First-principles data

BLYP run on famatinite-type Cu3AsSe4, Ta incorporated on the Cu sublattice (TaCu) (site 2 of 2), 1/15 substitution (remark: doubtful: it includes the strain energy of another functional's geometry) finished: substitution energy = -1.44 eV